Simulation summary

gas-phase ligand exchange between PtCl2(CO)2 and Al(CH3)3 to form Pt(CH3)Cl(CO)2 and Al(CH3)2Cl was studied in ωB97M-V//ωB97X-D3(BJ) (remark: not checked against measurements), where its ΔHr(T = 298 K) equals -110.1 kJ/mol, its Gibbs free energy change for the reaction at 100 °C and 1 bar equals -114.6 kJ/mol, its Gibbs free energy change for the reaction at 200 °C and 1 bar equals -115.9 kJ/mol, its Gibbs free energy change for the reaction at 300 °C and 1 bar equals -117.1 kJ/mol and its Gibbs free energy change for the reaction at 400 °C and 1 bar equals -118.3 kJ/mol.
Within PBE0-D3(BJ), the gas-phase reaction BCl2(OMe) → BHCl2 + HCHO (remark: not checked against measurements) is found to have a 298 K reaction enthalpy of 231.7 kJ/mol and an entropy change of the reaction at 298 K and 1 bar of 153 J/(mol K).
Within CCSD(T)//ωB97X-D3(BJ), the gas-phase reaction SiCl3(CH2CH2CH3) + SiF(OSiH3)3 → SiFCl2(CH2CH2CH3) + SiCl(OSiH3)3 (second reactant: a molecular model of a fluoride; surface modeled: silica) (remark: not checked against measurements) is found to have a ΔHr(T = 298 K) of 3.6 kJ/mol.
the gas-phase reaction SiCl(CH3)3 + Si(NH2)4 → Si(CH3)3(NH2) + SiCl(NH2)3 (second reactant: a molecular model of an amino group; surface modeled: silicon nitride) was studied in ωB97M-V//ωB97X-D3(BJ) (remark: not checked against measurements), where its ΔHr(T = 298 K) equals 15.1 kJ/mol, its Gibbs free energy change for the reaction at 100 °C and 1 bar equals 2.6 kJ/mol, its Gibbs free energy change for the reaction at 200 °C and 1 bar equals -0.6 kJ/mol, its Gibbs free energy change for the reaction at 300 °C and 1 bar equals -3.9 kJ/mol and its Gibbs free energy change for the reaction at 400 °C and 1 bar equals -7.3 kJ/mol.
Within ωB97M-V//PBE0-D3(BJ), the gas-phase reaction Al(CH3CH(CH2)CH3)F2 → Al(CH3CH(CH2)CH3)F + F (remark: not checked against measurements) is found to have a ΔHr(T = 298 K) of 663.0 kJ/mol.
the gas-phase reaction Co(acac)3 → Co(acac)2 + acac (acac: acetylacetonate) was studied in r2SCAN-D4//PBE0-D3(BJ) (remark: not checked against measurements), where its ΔHr(T = 298 K) equals 248.6 kJ/mol.
Within PW6B95-D3(BJ)//ωB97X-D3(BJ), gas-phase ligand exchange between WCl6 and Zn(C2H5)2 to form W(C2H5)Cl5 and Zn(C2H5)Cl (remark: not checked against measurements) is found to have a ΔHr(T = 298 K) of -65.4 kJ/mol.
gas-phase ligand exchange between SiBr4 and AlH(CH3)2 to form SiHBr3 and Al(CH3)2Br was studied in CCSD(T)//ωB97X-D3(BJ) (remark: not checked against measurements), where its ΔHr(T = 298 K) equals -93.9 kJ/mol.